Task: estimate the PBEsol result for MoPdNi2Ge2 (space group P4mm, tetragonal) (+1.8% shear, axes [110] and [001]).
Answer: D(E) averaged from about 0.2 eV below to about 0.2 eV above E_F 0.853 states/eV per atom, E_strain 0.747 meV/atom and τ_shear 1.038 GPa

Task: estimate the LDA result for Al2P2SnO8 (space group P-3, trigonal).
Answer: theoretical E_gap 0.00 eV

Q: What does r2SCAN give for InBSbAs (space group Pmm2, orthorhombic)?
A: The D(E) averaged from about 0.4 eV below to about 0.4 eV above E_F is 0.150 states/eV per atom.

Task: estimate the rVV10 result for C7H3IN4 (space group P21, monoclinic) (P = 1.5 GPa) (remark: doubtful).
Answer: directionally averaged hole effective mass (harmonic mean) 1.205 m0

Q: What does HSE12s give for CaVCrB6 (space group Imm2, orthorhombic) (+0.8% (001) biaxial strain)?
A: The theoretical E_gap is 0.00 eV.

Task: estimate the LDA result for C8H9ClN2O3 (space group P-1, triclinic) (remark: doubtful: it includes the strain energy of another functional's geometry).
Answer: formation enthalpy -0.49 eV atom⁻¹

Q: What does SevenNet-0 (machine-learned potential) give for Rb2NbBr2I4 (space group C2/m, monoclinic) (uniaxial strain ∥ [100]: +1.5%)?
A: The E_strain is 0.184 meV/atom and the uniaxial tensile stress (negative in compression) is 0.092 GPa.

Task: estimate the rev-vdW-DF2 result for ordered In0.125Ga0.875Se0.875S0.125 (space group P3m1, trigonal) (P = 3 GPa).
Answer: directionally averaged hole effective mass (harmonic mean) 0.181 m0

Task: estimate the r2SCAN result for D019 V3Sn.
Answer: D(E) averaged from about 0.2 eV below to about 0.2 eV above E_F 1.160 states/eV per atom

Q: What does LAK give for GaAl4BAs6 (space group P3m1, trigonal)?
A: The cell volume per atom is 22.1 Å³/atom.

Task: estimate the rSCAN result for HfCrRuAl (space group F-43m, cubic) (+1.6% (111) biaxial strain).
Answer: total magnetic moment per atom 0.75 μB/atom

Q: What does HISS give for TlInF6 (space group R-3, rhombohedral)?
A: The cell volume per atom is 17.1 Å³/atom.